Simulation summary

Formula, Case, Theory, Remark, Result
protonolysis reaction SnCl4 + (CH3)2NNH2 → Sn(CH3N(CH3)NH)Cl3 + HCl in the gas phase, -, r²SCAN-D4//ωB97X-D3(BJ), -, reaction enthalpy at 298 K 59.2 kJ/mol
the gas-phase protolysis SiH(CH3)3 + CH3CH2OH → Si(CH3)3(OCH2CH3) + H2, -, ωB97M-V//ωB97X-D3(BJ), -, reaction enthalpy at 298 K -99.3 kJ/mol; Gibbs energy of reaction at 100 °C and 1 bar -83.7 kJ/mol; Gibbs energy of reaction at 200 °C and 1 bar -79.2 kJ/mol; Gibbs energy of reaction at 300 °C and 1 bar -74.8 kJ/mol; Gibbs energy of reaction at 400 °C and 1 bar -70.6 kJ/mol
protonolysis reaction IrCl3(g) + H2O2(g) → Ir(OOH)Cl2(g) + HCl(g), -, r²SCAN-D4//ωB97X-D3(BJ), the same calculation in ωB97M-V missed its lab check on transition metals' reaction enthalpies; a ground state's spin is unsure; strong spin-orbit coupling is left out, reaction enthalpy at 298 K -1.2 kJ/mol
ligand-exchange pathway from TaI5 + GeH4 to TaHI4 + GeH3I in the gas phase, -, PW6B95-D3(BJ)//ωB97X-D3(BJ), not checked against measurements, reaction enthalpy at 298 K 29.4 kJ/mol
gas-phase protonolysis V(N(CH3)2)4 + HCOOH → V(N(CH3)2)3(HCOO) + HN(CH3)2, -, r²SCAN-D4//ωB97X-D3(BJ), the same calculation in ωB97M-V missed its lab check on transition metals' reaction enthalpies, reaction enthalpy at 298 K -66.2 kJ/mol
gas-phase ligand exchange PtH(CH3)(cod) + BH3 ⟶ PtH2(cod) + BH2CH3, "cod: 1,5-cyclooctadiene", ωB97M-V//ωB97X-D3(BJ), not checked against measurements, reaction enthalpy at 298 K -58.1 kJ/mol; Gibbs energy of reaction at 100 °C and 1 bar -65.4 kJ/mol; Gibbs energy of reaction at 200 °C and 1 bar -67.5 kJ/mol; Gibbs energy of reaction at 300 °C and 1 bar -69.6 kJ/mol; Gibbs energy of reaction at 400 °C and 1 bar -71.7 kJ/mol
the gas-phase protolysis ReCl5 + CH3CH(CH3)OH → Re(CH3CH(CH3)O)Cl4 + HCl, -, PW6B95-D3(BJ)//ωB97X-D3(BJ), the same calculation in ωB97M-V missed its lab check on transition metals' reaction enthalpies; strong spin-orbit coupling is left out, reaction enthalpy at 298 K -33.0 kJ/mol
insertion MoCl5(g) + SiHCl(g) → Mo(SiHCl2)Cl4(g), -, PBE0-D3(BJ)//ωB97X-D3(BJ), the same calculation in ωB97M-V missed its lab check on transition metals' reaction enthalpies; an atom bridges the metal and another atom in the product, reaction enthalpy at 298 K -262.1 kJ/mol
gas-phase addition MoO2Cl2 + SiH3N(CH3)2 → MoO(N(CH3)2)(SiH3O)Cl2, -, CCSD(T)//ωB97X-D3(BJ), not checked against measurements, reaction enthalpy at 298 K -81.9 kJ/mol
gas-phase ligand exchange Sc(MeCp)3 + Al(CH3)3 → Sc(MeCp)2(CH3) + Al(MeCp)(CH3)2, -, PBE0-D3(BJ)//ωB97X-D3(BJ), not checked against measurements, reaction enthalpy at 298 K 46.9 kJ/mol
gas-phase protolysis Rh(EtCp)(cod) + HCl → Rh(cod)Cl + EtCpH, "EtCpH: 1-ethylcyclopentadiene, cod: 1,5-cyclooctadiene", PBE0-D3(BJ)//ωB97X-D3(BJ), the same calculation in ωB97M-V missed its lab check on transition metals' reaction enthalpies, reaction enthalpy at 298 K 76.9 kJ/mol
the gas-phase abstraction Pt(MeCp)(CH3)3 + O → Pt(cyclo[C(CH2)CHCHCHCH])(CH3)3 + OH, -, PBE0-D3(BJ)//ωB97X-D3(BJ), the same calculation in ωB97M-V missed its lab check on transition metals' reaction enthalpies, reaction enthalpy at 298 K -52.8 kJ/mol